Computed values

methylated a-SiO2 (SiOCH model) with 2.8 Si-CH3 and 1.4 OH per nm², reaction MeSO3H → O3SMe* + H* (by O-H scission, opening one of the surface's Si-O bonds; MeSO3H = methanesulfonic acid), 1.45 nm² cell, gas at 10 Pa / transition-state theory on HSE06-D3(BJ)//r2SCAN+rVV10 (remark: r2SCAN+rVV10 missed its lab check on sticking probabilities; one patch of a glass that a learned potential made; the product can fall back, so it assumes a further step that takes 1 s; the slab may have a lower form; with estimated vibrations) / log10 of the net rate per site in s⁻¹ at 150 °C, ignoring competing reactions -18.9 / log10 of the net rate per site in s⁻¹ at 250 °C, ignoring competing reactions -18.1 / log10 of the net rate per site in s⁻¹ at 350 °C, ignoring competing reactions -17.5 / log10 of the net rate per site in s⁻¹ at 450 °C, ignoring competing reactions -17.0
amorphous Si3N4, surface groups: 4.3 NH2/nm² + 4.3 NH/nm², reaction N-H* + AlH3(NMe3) → N-AlH2(NMe3)* + H2 (AlH3(NMe3) = trihydrido(trimethylamine)aluminium), 1.16 nm² cell, gas at 10 Pa / transition-state theory on ωB97M-V//r2SCAN+rVV10 (remark: r2SCAN+rVV10 missed its lab check on sticking probabilities; its edge-sharing tetrahedra may be unusually reactive; one patch of a glass that a learned potential made; the slab has a lower form; with estimated vibrations) / log10 of the net rate per site in s⁻¹ at 150 °C, ignoring competing reactions -3.5 / log10 of the net rate per site in s⁻¹ at 250 °C, ignoring competing reactions -2.7 / log10 of the net rate per site in s⁻¹ at 350 °C, ignoring competing reactions -2.2 / log10 of the net rate per site in s⁻¹ at 450 °C, ignoring competing reactions -1.8
clean ruthenium (0001) surface, reaction Ta(NtBu)(NMe2)3 → Ta(NtBu)(NMe2)2* + NMe2* (Ta(NtBu)(NMe2)3 = (tert-butylimido)tris(dimethylamido)tantalum) at a full inhibitor layer of aniline (bound by aniline → C6H6N* + ½ H2; 1.9 per nm²), less one molecule per cell,, 1.57 nm² cell, gas at 10 Pa / transition-state theory on rev-vdW-DF2//r2SCAN+rVV10 (remark: not checked against measurements; the product can fall back, so it assumes a further step that takes 1 s; with estimated vibrations) / log10 of the net rate per site in s⁻¹ at 150 °C, ignoring competing reactions -8.0 / log10 of the net rate per site in s⁻¹ at 250 °C, ignoring competing reactions -6.3 / log10 of the net rate per site in s⁻¹ at 350 °C, ignoring competing reactions -5.9